DFT results

Calculations on Sr2SnO4 [P42/ncm, tetragonal] with HSE06 yield a smallest HSE06 direct gap between the first and second conduction bands near the band edge (up to 5 eV) of 0.65 eV.

With HSE06, we obtain for cubic Pb2MgWO6 a smallest HSE06 direct gap between the first and second conduction bands near the band edge (up to 5 eV) of 0.00 eV.

Calculations on zircon-type ScVO4 [I41/amd, tetragonal] with HSE06 yield a smallest HSE06 direct gap between the first and second conduction bands near the band edge (up to 5 eV) of 0.88 eV.

With HSE06, we obtain for ZnSc2O4 spinel a smallest HSE06 direct gap between the first and second conduction bands near the band edge (up to 5 eV) of 0.67 eV.

With HSE06, we obtain for double perovskite Ba2InNbO6 a smallest HSE06 direct gap between the first and second conduction bands near the band edge (up to 5 eV) of 0.00 eV.

Calculations on YBi15O24 [Pm, monoclinic] with HSE06 yield a smallest HSE06 direct gap between the first and second conduction bands near the band edge (up to 5 eV) of 0.48 eV.

With HSE06, we obtain for MgZrN2 [I41/amd] a smallest HSE06 direct gap between the first and second conduction bands near the band edge (up to 5 eV) of 2.04 eV.

With HSE06, we obtain for CdZn4O5 [I-4m2, tetragonal] a smallest HSE06 direct gap between the first and second conduction bands near the band edge (up to 5 eV) of 2.02 eV.

Calculations on Bi2Ge2O7 [C2/m] with HSE06 yield a smallest HSE06 direct gap between the first and second conduction bands near the band edge (up to 5 eV) of 1.55 eV.

Calculations on PbTiO4 [I41md, tetragonal] (carriers: electrons) with HSE06 yield a smallest HSE06 direct gap between the first and second conduction bands near the band edge (up to 5 eV) of 0.02 eV.

Calculations on BaGa2B2O7 [Cmcm] with HSE06 yield a smallest HSE06 direct gap between the first and second conduction bands near the band edge (up to 5 eV) of 1.97 eV.

Calculations on MgZrO3 [R-3, rhombohedral] with HSE06 yield a smallest HSE06 direct gap between the first and second conduction bands near the band edge (up to 5 eV) of 0.22 eV.